Computed values

With r2SCAN, we obtain for the Ba-Pt-Cu compound BaPt2Cu4 in I4/mmm a volume of 16.3 Å³ per atom.

Calculations on Hg3ZnS2Te2 in Amm2 with PBE0 yield a volume of 28.7 Å³ per atom.

With r2SCAN+D3(BJ), we obtain for TiNbSe4 in P2/m (remark: without LO-TO splitting) a highest zone-center phonon of 315 cm⁻¹.

With r2SCAN, we obtain for LaYSnSe (lanthanum yttrium tin selenide) in R3m (remark: doubtful) a phonon-limited resistivity at 300 K of 51.6 μΩ cm.

With PBEsol, we obtain for the Hf-Ti-Fe-Ni compound Hf3Ti3Fe4Ni2 in I4/mmm a bulk modulus of 185 GPa.

Calculations on the Nb-Pt compound NbPt2 in Fd-3m (using the NbCo2 cell parameters) with SG4 (remark: without LO-TO splitting) yield a highest zone-center phonon of 513 cm⁻¹.

With r2SCAN, we obtain for silver bismuth tungstate (AgBiW2O8) in P-1 a mean electronic relative permittivity of 5.567 and a long-wavelength refractive index (mean over directions) of 2.359.

Calculations on SnSiGe2 in P3m1 with GFN1-xTB (tight binding) yield a volume of 25.5 Å³ per atom.